Calculated properties

Task: estimate the DFT-PBEsol result for RaRu2B2 (I4/mmm).
Answer: bulk resistivity at room temperature 130.2 μΩ cm

Q: What does DFT (r2SCAN) give for Li2TeCl6 (P-31m)?
A: The E_form is -1.27 eV/atom.

Q: What does DFT (r2SCAN) give for Ba2WO5 (Pnma)?
A: The E_form is -2.95 eV/atom.

Task: estimate the r²SCAN+rVV10 result for monoclinic Y2CaSe4 (P2/m).
Answer: E_form -2.22 eV/atom

Task: estimate the DFT (r2SCAN) result for tetragonal RhLi2Si2 (I41/amd).
Answer: net magnetization 0.00 μ_B/atom

Q: What does r²SCAN, of the electrons alone, at long wavelengths give for monoclinic ordered Zr0.5Ti0.5O2 (P2/c)?
A: The refractive index n is 2.380 and the double refraction is 0.165.
In experiments on Zr0.5Ti0.5O2 (Pbcn), the refractive index is 2.2 (film, at 500 nm).

Q: What does r²SCAN+rVV10 give for hexagonal PbCdBa (P63/mmc)?
A: The net magnetization is 0.00 μ_B/atom.

Q: What does anisotropic Eliashberg theory in r²SCAN give for orthorhombic IrTcB4 (Pmm2)?
A: The Tc (anisotropic Eliashberg, r2SCAN) is 6.1 K.